The tin–tungsten complex (Sn_Hf–W_Hf) in monoclinic hafnium dioxide (charge +1, spin 1/2, about C1 symmetry, nucleus: W with 7 O at 1.93 to 2.21 Å, part of the defect and with the most spin) was studied in HSE06 (remark: transition-metal guests' couplings missed their lab check; much of the isotropic part may be the PAW potential's error; the PAW potential made test molecules' isotropic parts too large; the orbital term is left out, and may be large; the isotropic part lacks core polarization; in a test radical the isotropic part was over 25% off the all-electron value), where its principal ¹⁸³W hyperfine value (smallest in size) equals -102 MHz, its principal ¹⁸³W hyperfine value (middle in size) equals -206 MHz and its principal ¹⁸³W hyperfine value (largest in size) equals -225 MHz.